DFT results

HSE06 on r²SCAN geometries run on amorphous In-Zn oxide (In:Zn = 5:1), O atom (bonded to 4 In at 2.08 to 2.27 Å), defect-free, quenched sample 4 (remark: such values missed their lab check; a learned potential made the glass) finished: NQCC C_Q for ¹⁷O = -2.06 MHz
HSE06 on r²SCAN geometries run on In-Zn-O in the amorphous phase (In:Zn at. ratio 1:5), O atom (bonded to 1 In and 3 Zn; 3.96 Å from the defect) at an O vacancy holding one H (charge -1; as H on metal; the missing O was bonded to 1 In and 3 Zn; nearest metals Zn at 1.9 Å, Zn at 2.0 Å, Zn at 2.1 Å, In at 2.6 Å and Zn at 3.1 Å) (remark: such values missed their lab check; a learned potential made the glass; metals trap two of the electrons, and in HSE06 such forms are almost never as stable as charge +1) finished: NQCC C_Q for ¹⁷O = 1.82 MHz
r²SCAN run on amorphous multicomponent oxide with In, Ga and Zn cations in a mole ratio of 3:2:1, O atom (bonded to 3 In and 1 Ga; 2.55 Å from the defect) at interstitial H (charge +1; as a hydroxyl; nearest metals Ga at 2.5 Å, In at 2.6 Å, Ga at 2.6 Å, In at 2.7 Å and In at 2.8 Å) (remark: such values missed their lab check; a learned potential made the glass) finished: NQCC C_Q for ¹⁷O = 2.22 MHz, quadrupolar asymmetry parameter ηQ = 0.47
HSE06 on r²SCAN geometries run on Ga-Zn-O in the amorphous phase (Ga:Zn at. ratio 1:1), O atom (bonded to 2 Ga and 1 Zn; 3.20 Å from the defect) at an O vacancy (charge +2; the missing O was bonded to 1 Ga and 3 Zn; nearest metals Ga at 2.1 Å, Zn at 2.2 Å, Zn at 2.3 Å, Zn at 2.4 Å and Zn at 3.7 Å) (remark: such values missed their lab check; a learned potential made the glass) finished: NQCC C_Q for ¹⁷O = 6.54 MHz